First-principles data

C3H3F3NNaO3S (space group Pnma)
functional: r²SCAN+rVV10 shifted to the HSE06 gap
direct optical absorption onset E_onset at 1 μm⁻¹: 7.99 eV
computed absorption edge offset above Eg: 0.23 eV
direct optical absorption onset E_onset at 10 μm⁻¹: 9.11 eV
direct absorption coefficient at 589 nm: 0.00 per μm
ideal solar cell efficiency for a 0.5 μm thick absorber with direct absorption only: 0.0 %

CsPb(CO3)F (space group P-6m2)
functional: r²SCAN shifted to the HSE06 gap with spin–orbit coupling
direct optical absorption onset E_onset at 1 μm⁻¹: 4.01 eV
computed absorption edge offset above Eg: 0.01 eV
direct optical absorption onset E_onset at 10 μm⁻¹: 4.32 eV
direct absorption coefficient at 589 nm: 0.00 per μm
ideal solar cell efficiency for a 0.5 μm thick absorber with direct absorption only: 0.0 %

SrCoO3 (space group C2/c)
functional: r²SCAN+U shifted to the HSE06 gap
direct optical absorption onset E_onset at 1 μm⁻¹: 3.02 eV
computed absorption edge offset above Eg: 0.10 eV
direct optical absorption onset E_onset at 10 μm⁻¹: 3.27 eV
direct absorption coefficient at 589 nm: 0.00 per μm
ideal solar cell efficiency for a 0.5 μm thick absorber with direct absorption only: 4.4 %

Na3Eu2(BO3)3 (space group Amm2)
functional: r²SCAN shifted to the HSE06 gap
direct optical absorption onset E_onset at 1 μm⁻¹: 3.14 eV
computed absorption edge offset above Eg: 0.09 eV
direct optical absorption onset E_onset at 10 μm⁻¹: 3.46 eV
direct absorption coefficient at 589 nm: 0.00 per μm
ideal solar cell efficiency for a 0.5 μm thick absorber with direct absorption only: 3.0 %

LiGa(PO4)F (space group P-1)
functional: r²SCAN shifted to the HSE06 gap
direct optical absorption onset E_onset at 1 μm⁻¹: 7.61 eV
computed absorption edge offset above Eg: 0.94 eV
direct optical absorption onset E_onset at 10 μm⁻¹: 8.35 eV
direct absorption coefficient at 589 nm: 0.00 per μm
ideal solar cell efficiency for a 0.5 μm thick absorber with direct absorption only: 0.0 %

C7H4F2O2 (space group P21/c)
functional: r²SCAN+rVV10 shifted to the HSE06 gap
direct optical absorption onset E_onset at 1 μm⁻¹: 4.31 eV
computed absorption edge offset above Eg: 0.20 eV
direct optical absorption onset E_onset at 10 μm⁻¹: 4.37 eV
direct absorption coefficient at 589 nm: 0.00 per μm
ideal solar cell efficiency for a 0.5 μm thick absorber with direct absorption only: 0.0 %

RbInS2 (space group I4/mcm)
functional: r²SCAN+rVV10 shifted to the HSE06 gap
direct optical absorption onset E_onset at 1 μm⁻¹: 3.31 eV
computed absorption edge offset above Eg: 0.03 eV
direct optical absorption onset E_onset at 10 μm⁻¹: 4.13 eV
direct absorption coefficient at 589 nm: 0.00 per μm
ideal solar cell efficiency for a 0.5 μm thick absorber with direct absorption only: 2.1 %

SrS4O13 (space group C2/c)
functional: r²SCAN shifted to the HSE06 gap
direct optical absorption onset E_onset at 1 μm⁻¹: 7.81 eV
computed absorption edge offset above Eg: 0.75 eV
direct optical absorption onset E_onset at 10 μm⁻¹: 8.38 eV
direct absorption coefficient at 589 nm: 0.00 per μm
ideal solar cell efficiency for a 0.5 μm thick absorber with direct absorption only: 0.0 %

Cs2CdTe2 (space group Ibam)
functional: r²SCAN+rVV10 shifted to the HSE06 gap
direct optical absorption onset E_onset at 1 μm⁻¹: 2.91 eV
computed absorption edge offset above Eg: 0.07 eV
direct optical absorption onset E_onset at 10 μm⁻¹: 3.35 eV
direct absorption coefficient at 589 nm: 0.00 per μm
ideal solar cell efficiency for a 0.5 μm thick absorber with direct absorption only: 5.5 %

Fr2TaOCl5 (space group I4mm)
functional: r²SCAN+rVV10 shifted to the HSE06 gap
direct optical absorption onset E_onset at 1 μm⁻¹: 4.36 eV
computed absorption edge offset above Eg: 0.30 eV
direct optical absorption onset E_onset at 10 μm⁻¹: 4.90 eV
direct absorption coefficient at 589 nm: 0.00 per μm
ideal solar cell efficiency for a 0.5 μm thick absorber with direct absorption only: 0.0 %

Na3LiHf2O6 (space group C2/m)
functional: r²SCAN shifted to the HSE06 gap
direct optical absorption onset E_onset at 1 μm⁻¹: 6.83 eV
computed absorption edge offset above Eg: 0.30 eV
direct optical absorption onset E_onset at 10 μm⁻¹: 7.10 eV
direct absorption coefficient at 589 nm: 0.00 per μm
ideal solar cell efficiency for a 0.5 μm thick absorber with direct absorption only: 0.0 %

C12H18Br4 (space group Cc)
functional: r²SCAN+rVV10 shifted to the HSE06 gap
direct optical absorption onset E_onset at 1 μm⁻¹: 5.37 eV
computed absorption edge offset above Eg: 0.02 eV
direct optical absorption onset E_onset at 10 μm⁻¹: 5.92 eV
direct absorption coefficient at 589 nm: 0.00 per μm
ideal solar cell efficiency for a 0.5 μm thick absorber with direct absorption only: 0.0 %

CsK2PbCl5 (space group Immm)
functional: r²SCAN+rVV10 shifted to the HSE06 gap
direct optical absorption onset E_onset at 1 μm⁻¹: 4.09 eV
computed absorption edge offset above Eg: 0.11 eV
direct optical absorption onset E_onset at 10 μm⁻¹: 4.09 eV
direct absorption coefficient at 589 nm: 0.00 per μm
ideal solar cell efficiency for a 0.5 μm thick absorber with direct absorption only: 0.0 %

NH4KI2 (space group I41/amd)
functional: r²SCAN shifted to the HSE06 gap with spin–orbit coupling
direct optical absorption onset E_onset at 1 μm⁻¹: 4.43 eV
computed absorption edge offset above Eg: 0.02 eV
direct optical absorption onset E_onset at 10 μm⁻¹: 5.48 eV
direct absorption coefficient at 589 nm: 0.00 per μm
ideal solar cell efficiency for a 0.5 μm thick absorber with direct absorption only: 0.0 %

Bi6PuO12 (space group R-3)
functional: r²SCAN shifted to the HSE06 gap
direct optical absorption onset E_onset at 1 μm⁻¹: 3.81 eV
computed absorption edge offset above Eg: 0.61 eV
direct optical absorption onset E_onset at 10 μm⁻¹: 4.70 eV
direct absorption coefficient at 589 nm: 0.00 per μm
ideal solar cell efficiency for a 0.5 μm thick absorber with direct absorption only: 0.4 %

TlU2O6 (space group Imma)
functional: r²SCAN+U shifted to the HSE06 gap
direct optical absorption onset E_onset at 1 μm⁻¹: 2.91 eV
computed absorption edge offset above Eg: 0.03 eV
direct optical absorption onset E_onset at 10 μm⁻¹: 4.40 eV
direct absorption coefficient at 589 nm: 0.00 per μm
ideal solar cell efficiency for a 0.5 μm thick absorber with direct absorption only: 1.9 %

AgPuCl4 (space group C2/m)
functional: r²SCAN+rVV10 shifted to the HSE06 gap
direct optical absorption onset E_onset at 1 μm⁻¹: 3.71 eV
computed absorption edge offset above Eg: 0.47 eV
direct optical absorption onset E_onset at 10 μm⁻¹: 5.64 eV
direct absorption coefficient at 589 nm: 0.00 per μm
ideal solar cell efficiency for a 0.5 μm thick absorber with direct absorption only: 0.7 %

BaCaCo2F8 (space group P-1)
functional: r²SCAN+U shifted to the HSE06 gap
direct optical absorption onset E_onset at 1 μm⁻¹: 5.47 eV
computed absorption edge offset above Eg: 0.04 eV
direct optical absorption onset E_onset at 10 μm⁻¹: 7.67 eV
direct absorption coefficient at 589 nm: 0.00 per μm
ideal solar cell efficiency for a 0.5 μm thick absorber with direct absorption only: 0.0 %

Cs2Al2O(AsO4)2 (space group P-1)
functional: r²SCAN shifted to the HSE06 gap
direct optical absorption onset E_onset at 1 μm⁻¹: 6.25 eV
computed absorption edge offset above Eg: 0.32 eV
direct optical absorption onset E_onset at 10 μm⁻¹: 7.30 eV
direct absorption coefficient at 589 nm: 0.00 per μm
ideal solar cell efficiency for a 0.5 μm thick absorber with direct absorption only: 0.0 %

CsCN3O6 (space group P21/c)
functional: r²SCAN shifted to the HSE06 gap
direct optical absorption onset E_onset at 1 μm⁻¹: 3.64 eV
computed absorption edge offset above Eg: 0.02 eV
direct optical absorption onset E_onset at 10 μm⁻¹: 3.64 eV
direct absorption coefficient at 589 nm: 0.00 per μm
ideal solar cell efficiency for a 0.5 μm thick absorber with direct absorption only: 0.8 %

SrZr(AsO4)2 (space group C2/m)
functional: r²SCAN shifted to the HSE06 gap
direct optical absorption onset E_onset at 1 μm⁻¹: 6.23 eV
computed absorption edge offset above Eg: 0.83 eV
direct optical absorption onset E_onset at 10 μm⁻¹: 6.74 eV
direct absorption coefficient at 589 nm: 0.00 per μm
ideal solar cell efficiency for a 0.5 μm thick absorber with direct absorption only: 0.0 %

Sm2Si2O7 (space group P21/c)
functional: r²SCAN shifted to the HSE06 gap
remark: 4f levels left out
direct optical absorption onset E_onset at 1 μm⁻¹: 6.80 eV
computed absorption edge offset above Eg: 0.30 eV
direct optical absorption onset E_onset at 10 μm⁻¹: 7.67 eV
direct absorption coefficient at 589 nm: 0.00 per μm
ideal solar cell efficiency for a 0.5 μm thick absorber with direct absorption only: 0.0 %

C5H10ClN3 (space group P21/c)
functional: r²SCAN+rVV10 shifted to the HSE06 gap
direct optical absorption onset E_onset at 1 μm⁻¹: 5.97 eV
computed absorption edge offset above Eg: 0.42 eV
direct optical absorption onset E_onset at 10 μm⁻¹: 6.02 eV
direct absorption coefficient at 589 nm: 0.00 per μm
ideal solar cell efficiency for a 0.5 μm thick absorber with direct absorption only: 0.0 %

NaLi6SbO6 (space group R-3m)
functional: r²SCAN shifted to the HSE06 gap
direct optical absorption onset E_onset at 1 μm⁻¹: 5.25 eV
computed absorption edge offset above Eg: 0.57 eV
direct optical absorption onset E_onset at 10 μm⁻¹: 5.78 eV
direct absorption coefficient at 589 nm: 0.00 per μm
ideal solar cell efficiency for a 0.5 μm thick absorber with direct absorption only: 0.0 %